DFT results

1. Be2Ge2As3P (C2): r²SCAN+rVV10 energy of the cheapest swap of two unlike atoms 0.87 eV
2. Zn3WN4 (Pmn21): DFT-r2SCAN energy of the cheapest swap of two unlike atoms 4.58 eV
3. tetragonal CuHg2AlSe4 (I-4): DFT-r2SCAN energy of the cheapest swap of two unlike atoms 0.24 eV
4. rhombohedral Fe4Ir (R-3m), elements: metals: DFT-r2SCAN energy of the cheapest swap of two unlike atoms 0.11 eV